* O-site vacancy in 5:1 In:Ti amorphous oxide (cation atomic ratio), 19 sampled sites that can trap electrons, Fermi level at the conduction band minimum: HSE06 hybrid DFT (remark: a learned potential made the glass; not checked against measurements; single trapped electrons weren't searched, and may be lower in hybrids) site fraction with stable q = +2 89 %, site fraction with stable q = 0 11 %
* Fe on Pt's site in free-standing monolayer 1T-PtS2: HSE06 hybrid DFT (remark: a hybrid suits the metal reservoir poorly; a lower bound, as the guest's own compounds aren't counted; not checked against measurements) E^f(q = 0) at the Pt-rich limit, Fe chemical potential set by bulk bcc Fe 0.81 eV, E^f(q = 0) at the S-rich limit, Fe chemical potential set by bulk bcc Fe -0.63 eV
* AlFI2* → AlI2* + F* on the Al-terminated D0₂₃ ZrAl3(110) surface: optB88-vdW//rev-vdW-DF2 (remark: this method puts whole depositions too far uphill) energy of reaction with all species adsorbed separately 0.23 eV
* HCOOH* decomposition to HCOO* and H* on the (321) face of molybdenum carrying 1.8 acetylacetonate groups per square nanometer, 1.67 nm² cell, acac: acetylacetonate: rev-vdW-DF2 (remark: this method missed its lab check on clean surfaces' barriers; the layer has a lower arrangement that the search missed) forward barrier Ea,fwd, referenced to the adsorbed reactant 0.45 eV, reverse barrier height, Eb,rev, from products at infinite separation on the surface 2.08 eV
* bilayer of WSiGeN4 (N-Si-N-W-N-Ge-N from the bottom) on WSiGeN4 (N-Ge-N-W-N-Si-N from the bottom) sliding from AbBcBbA BcCaCcB to AbBcBbA CaAbAaC stacking, sites lettered from the bottom, anions in capitals: DFT-LDA (remark: not checked against measurements) lattice constant set equal to that of the freestanding monolayer 2.932 Å, change in the electrostatic potential rise from the vacuum below to the vacuum above -344.5 mV, switchable P_2D (half the absolute change in vertical dipole per area) 1.525 pC/m, interlayer sliding barrier 11.88 meV per unit cell, interlayer sliding barrier per unit area 1.596 meV/Å^2, interlayer shear strength 474 MPa
* silicon (100) surface (2×1) whose dimers each carry one hydrogen atom and one OH group, with all the groups on the same side of the row, O atom (in a molecule with no bond to the surface; bonded to C; accepting 2 H bonds from O) of intact adsorbed acetone, coverage 0.85 per nm²: r2SCAN ΔSCF on r2SCAN+rVV10 geometries (remark: the surface is metastable, as it has a lower form; at best metastable, as a reacted form is lower; less sure, as electrons probably drifted into a level that the hole pulls down; a charge-transfer final state, so the main line may lie higher) O 1s binding energy (referenced to the vacuum level of the adsorbate-free surface, calibrated to one measured line) 537.15 eV
* zinc-blende silicon carbide, C monovacancy (VC), net spin 1 μB at charge +1 and 0 μB at charge 0: HSE06 + one-dimensional multiphonon theory (remark: other routes probably dominate; depends on where the coupling is taken; such values missed their lab check badly, and real capture can be far faster) σn (direct multiphonon, 300 K, q = +1) 2.8e-19 cm², σn (direct multiphonon, 150 K, q = +1) 5.4e-19 cm², σn (direct multiphonon, 450 K, q = +1) 1.8e-19 cm², electron trapping coefficient at 300 K via direct multiphonon emission, trap charge state +1 prior to capture 5.8e-12 cm³/s, activation energy of the electron capture cross-section near 300 K, charge state +1 -0.03 eV
* rhombohedral barium titanate, Rh-on-Ba substitution (RhBa): DD-RSH-CAM nearest-neighbour Rh–O distance, charge state +3 1.87 Å, off-centre displacement of the Rh atom at charge +3 1.03 Å, nearest-neighbour Rh–O distance, charge state +2 1.87 Å, off-centre displacement of the Rh atom at charge +2 1.02 Å, nearest-neighbour Rh–O distance, charge state +1 1.89 Å, off-centre displacement of the Rh atom at charge +1 1.00 Å
* hydroxylated α-Al2O3(0001) (15.3 bridging OH/nm²), band of the bend of OH bonded to two Al (the highest in wavenumber of 3 such; one mode per cell) at the reacting site before the step O-H* + SiPh(OMe)3 → O-SiPh(OMe)2* + MeOH, 1.4 nm² cell: rev-vdW-DF2 (remark: such values missed their lab check in r2SCAN+rVV10) harmonic normal-mode frequency 914 cm^-1
* HfO2 on SiO2/Si(110), Hf atom (bonded to 7 O at 2.04 to 2.67 Å; 3.4 Å from the defect's centre; 2.3 Å into the amorphous HfO2 from the SiO2/HfO2 interface nearest the channel's upper face) at an O vacancy (charge +2; 3.5 Å into the amorphous HfO2 from the SiO2/HfO2 interface nearest the channel's upper face) in a stack: HSE06 ΔSCF (remark: atoms' shifts narrowly missed their lab check; one small model of the interface; includes a wider rearrangement of the stack; atoms move off their sites; the defect has rebonded away from its first site; a final state kept from drawing electrons into an empty level; the frozen core made Hf's shifts 21% too large in test molecules) Hf 4f core-level shift with respect to the mean binding energy in the interior of a-HfO2 without the defect 1.33 eV
* NbF5/NbSi2(10-12) (Si-terminated, Si precoverage 13.7 nm⁻²), 1.53 nm² cell: rev-vdW-DF2 (remark: a ligand has nearly left the adsorbed molecule; the layer has a lower arrangement that the search missed) minimum adsorbate–surface Nb–Si distance 2.75 Å, minimum adsorbate–surface F–Si distance 1.74 Å, r_max(Nb–F), adsorbate-internal bonds 2.38 Å
* Ga substituting for W in amorphous W36Si14N50, mean over sites: RPBE on r2SCAN geometries (remark: not checked against measurements; a learned potential made the glass; the glass settled further at some sites; sites were chosen for an easy hop of the host's atom) energy barrier for hopping into an adjacent W vacancy 0.46 eV
* monoclinic hafnium oxide (No. 14), Sn-on-Hf substitution paired with a Lu-on-Hf substitution (SnHf–LuHf), charge -1: r2SCAN meta-GGA (remark: such values missed their lab check) O 1s binding energy shift from the defect-free crystal in the initial-state approximation, for one atom 3.1 Å from the defect centre (lower value of 2 site types at this distance) -0.63 eV, initial-state O 1s core-level shift (CLS, binding-energy scale) from pristine bulk for one atom in the shell 3.1 Å from the defect center, higher in value of the shell's 2 site classes -0.47 eV, initial-state O 1s core-level binding energy shift relative to the pristine crystal for an atom 3.2 Å from the defect center -0.07 eV, initial-state O 1s core-level binding energy shift relative to the pristine crystal for an atom 3.6 Å from the defect center 0.10 eV, initial-state O 1s core-level binding energy shift relative to the pristine crystal for an atom 3.9 Å from the defect center -0.40 eV, initial-state O 1s core-level binding energy shift relative to the pristine crystal for an atom 4.0 Å from the defect center 0.05 eV
* (0001) surface of β-Si3N4 with NH2 and NH coverages of 6.0 and 6.0 nm⁻², C atom (in C6H14O3V; bonded to 3 H and C; one of 4 alike) of the adsorbed product of the step N-H* + VO(OiPr)3 → N-VO(OiPr)2* + iPrOH, coverage 0.67 per nm²: r2SCAN ΔSCF on r2SCAN+rVV10 geometries (remark: its lab check passed, but had no case like this; the product may have lower forms) C 1s binding energy (referenced to the vacuum level of the adsorbate-free surface, calibrated to one measured line) 289.24 eV
* bare tetragonal SrTiO3(001), SrO-ended, ordered monolayer of the carboxylic acid C7H6O2 (R-COOH → RCOO* + H*, R = phenyl, H* on a surface anion), 3.3 molecules per nm², 1 per cell: BEEF-vdW on rev-vdW-DF2 geometries (remark: this kind of calculation missed its lab check; such changes were mostly too negative) vacuum level shift ΔE_vac on coating, excluding band bending 1.41 eV
* hexagonal tantalum nitride (TaN) (No. 187), cleavage through a sheet of V on Ta sites in the (10-10) plane, WC-type structure, 2.95 V per nm² or 1 per 4 primitive cells of the plane, neutral cell, cut between atomic planes 1.70 Å apart, with N outermost on one side and Ta on the other: PBEsol on rescaled r2SCAN geometries (remark: not checked against measurements; may be of another magnetic state; the clean faces are a reconstruction, which may need heat to form) change in relaxed cleavage energy per vanadium atom (energy of segregation from the crystal to the cleaved surface, negative means embrittlement) 0.20 eV, relative shift of the relaxed separation work from the pure-crystal value 2.3 %, relaxed work of separation W_sep (both surfaces combined) 4.29 J m-2